compound	symmetry	system	functional	remark	surface energy σ [J/m2]
MgZn2O3(100) surface	Cmc2_1	-	r2SCAN+rVV10	-	1.37
blossite (copper(II) pyrovanadate)	-	(310) surface plane	r2SCAN	perhaps lowered by a distortion	0.57
Ba2BiGa11O20(100) surface	Cm	-	r2SCAN	-	1.20
VRh3(110) surface	Pm-3m	-	r2SCAN	-	2.82
β-Y5Mg24(110) surface	-	-	r2SCAN	-	0.85
NiGaAlO4(100) surface	P4_122	-	r2SCAN	-	1.96
Nb4GaB	P4/mcc	(221) surface	r2SCAN	-	2.78
Nb6PtCu(221) surface	Pm-3	-	r2SCAN	-	2.50
MnSn2Se4(0001) surface	R-3m	-	r2SCAN+rVV10	-	0.18
ReOs(100) surface	Pmma	-	r2SCAN	-	3.04
CaLaGa3OS6(010) surface	P2_1	-	r2SCAN	-	0.74
Ag3SF	R3	(02-21) surface	r2SCAN	perhaps lowered by a distortion	0.22
LaGaBi2	P6/mmm	(20-21) surface	r2SCAN+rVV10	-	0.84
Zn2Sn2SbP3(31-1) surface	C2	-	r2SCAN+rVV10	may be polar	0.86
GaAlSe3(100) surface	Cc	-	r2SCAN	may be polar	0.46
Rb2NaMoCl6(111) surface	Fm-3m	-	r2SCAN+U+rVV10	-	0.33
GdNi3AlB	P6/mmm	(10-12) surface	r2SCAN	-	1.91
Nd5Ir2(100) surface	C2/c	-	r2SCAN	-	0.91
Y4Fe3Al16(012) surface	Pm	-	r2SCAN	-	1.35
TaCu(001) surface	P4/nmm	-	r2SCAN	-	1.64
KPrTe2(10-17) surface	R-3m	-	r2SCAN+rVV10	-	0.44
YPdAg(111) surface	Pmma	-	r2SCAN	-	0.90
Nb3AsTe3(11-20) surface	P6_3/m	-	PBEsol	-	1.03
Ca4Sb2Te(111) surface	Fd-3m	-	r2SCAN+rVV10	-	0.73